First-principles data

Crystal	Space group	Case	Functional	Minimum direct G0W0 band gap with spin-orbit coupling (HSE06 starting point) [eV]	Smallest vertical gap relative to the band gap Eg, both from HSE06-based G₀W₀ with spin-orbit effects included [eV]
monoclinic La1 S1 Se1	P2_1/c, monoclinic	start: HSE06	G0W0 from HSE06 (with r2SCAN's spin-orbit coupling added)	1.99	1.33